hexagonal La2O3 (P-3m1), C on La's site, charge +3, spin 1, about C1 symmetry, nucleus: La with 7 O at 2.32 to 2.70 Å, 2.7 Å from the atom with the most spin by r2SCAN on HSE06 geometries (remark: a lower, rearranged state exists; not fully relaxed; the isotropic part lacks core polarization) => isotropic HFCC for lanthanum-139 -2.52 MHz, anisotropic HF constant b of ¹³⁹La (defined by A∥ = a + 2b) 14.8 MHz